LaYW2C3 (space group Cm) | DFT (r2SCAN) | ΔH_f -0.28 eV/atom
CsGaCl4 (space group Pmn21) | optB86b-vdW | ΔH_f -1.68 eV/atom
Li2Ti3Ag5 (space group P4/nmm) | DFT-PBEsol | ΔH_f -0.09 eV/atom
BeHf4N5 (space group R3m) | DFT (r2SCAN) | ΔH_f -1.65 eV/atom
CrB-type YCo (space group Cmcm) | DFT (r2SCAN) | ΔH_f -0.10 eV/atom
BaCo3O4 (space group Pmm2) | r2SCAN+U | ΔH_f -1.56 eV/atom
Li2AuTaTe4 (space group I222) | r2SCAN+rVV10 | ΔH_f -0.56 eV/atom
BC8N (space group Pm) | r2SCAN+rVV10 | ΔH_f -0.26 eV/atom
BiGaO3 (space group Cm) | r2SCAN+rVV10 | ΔH_f -1.73 eV/atom
PbFeBr4 (space group C2/m) | r2SCAN+U+rVV10 | ΔH_f -0.89 eV/atom
CsCu3Te2 (space group C2/m) | r2SCAN+rVV10 | ΔH_f -0.41 eV/atom
Na3LiIrO4 (space group P-1) | DFT (r2SCAN) | ΔH_f -1.48 eV/atom
Mn2VO6 (space group P1) | r2SCAN+U | ΔH_f -2.02 eV/atom
Ti2Co4SnSi (space group R-3m) | DFT-PBE | ΔH_f -0.50 eV/atom
ThCr2Si2-type BaCo2As2 (space group I4/mmm) | DFT (r2SCAN) | ΔH_f -0.63 eV/atom
LuPtAl (space group P-62m) | DFT-PBE | ΔH_f -1.12 eV/atom
K4TiRuO6 (space group Amm2) | DFT (r2SCAN) | ΔH_f -2.00 eV/atom
AgF (space group P63/mmc) | DFT (r2SCAN) | ΔH_f -1.14 eV/atom; vs measured: AgF (rock salt (B1), Fm-3m): formation enthalpy = -204.6 kJ/mol (298.15 K)
Cs3LuCl6 (space group P21/c) | DFT-PBE | ΔH_f -2.19 eV/atom
Rh5B2 (space group C2/m) | DFT (r2SCAN) | ΔH_f -0.23 eV/atom
Mn2FeIr4Ga (space group I4/mmm) | DFT (r2SCAN) | ΔH_f -0.38 eV/atom
YbIr2 (space group Fd-3m) | DFT-PBE | ΔH_f -0.61 eV/atom
SrSm2Al2O7 (space group I4/mmm) | DFT-PBE | ΔH_f -3.18 eV/atom
V2MoO6 (space group P21/c) | r2SCAN+U | ΔH_f -2.32 eV/atom
Pb2CdF6 (space group P-62m) | optB86b-vdW | ΔH_f -2.38 eV/atom
Mn2BC2 (space group I4/mmm) | DFT (r2SCAN) | ΔH_f 0.18 eV/atom
NaYCu2O4 (space group P21/m) | r2SCAN+rVV10 | ΔH_f -1.92 eV/atom
ThIn3 (space group Pm-3m) | DFT (r2SCAN) | ΔH_f -0.45 eV/atom
AgSbTe2 (space group I-42d) | r2SCAN+rVV10 | ΔH_f 0.11 eV/atom; vs measured: AgSbTe2 (Fm-3m): formation enthalpy = -44.5 kJ/mol (298 K, EMF)
Pd3Ga (space group Pnma) | DFT-PBE | ΔH_f -0.48 eV/atom
LiIrSi (space group P4/nmm) | DFT (r2SCAN) | ΔH_f -0.65 eV/atom
Nb2SiTe4 (space group P21/c) | DFT-PBE | ΔH_f -0.50 eV/atom